Computed values

Within r²SCAN+rVV10, the reaction AsH3(g) → AsH2* + H* (dissociative adsorption) at the two atoms of one dimer (bare Si and bare Si) on clean Si(001)-2×1, with one P atom in the nearest like top site that isn't bonded to the site (2.36 nm² cell) is found to have a R(As-Si) in the transition-state geometry, new bond of 2.40 Å, a R(H-Si) in the transition-state geometry, new bond of 2.19 Å, a d(As–H) at the TS (bond cleaved) of 1.63 Å and a lower bound on the size of the imaginary frequency along the reaction coordinate at the TS of 829 cm-1.